DFT-HSE06 gives a film, in (100) orientation, of MgSnP (~9 Å thick, indexed on the ordered crystal's axes) a calculated band gap Eg of 0.0 eV.
rev-vdW-DF2 predicts that a neutral platinum-site vacancy in PtAgCu3 (I4mm) (calculated in a cell of 45 atoms) has a DOS within ~0.4 eV of EF of 0.391 states/eV per atom.
HSE06+D3(BJ) predicts that a sheet of NbCoTe2 (P3m1) (2 layers) has a calculated smallest direct gap of 0.209 eV.
DFT-PBEsol gives the (001) surface plane of perovskite InCrO3 (film thickness 5.2 Å) (remark: not the ground state; doubtful: the k-mesh, or the interpolation on it, may be too coarse) a magnetic moment per atom of 0.6 Bohr magnetons per atom.